{"formula": "lone manganese (Mn) atom on free-standing pristine monolayer h-BN, lattice stretched 2% in both in-plane directions", "case": "at the transition state for passing through", "xc": "r2SCAN+rVV10", "structural deformation energy of the sheet [eV]": 11.42}
{"formula": "one V atom on free-standing monolayer 1H-MoS2 with three empty S columns about one ring", "case": "at the transition state for passing through", "xc": "r2SCAN+rVV10", "structural deformation energy of the sheet [eV]": 1.29}